DFT results

Formula	Functional	Remark	Closest Au separation at the diffusion saddle point (lowest-barrier hop) [Å]	z_TS − z_top(clean) for the lowest-barrier hop [Å]	Bader charge at the saddle point of the lowest-barrier hop [e]	Unsigned Hirshfeld spin moment of the adatom in the transition state for the easiest hop [μ_B]
single Ir atom adsorbed on Au(100)	r2SCAN+rVV10	functionals disagree on its spin	2.53	1.89	0.06	1.92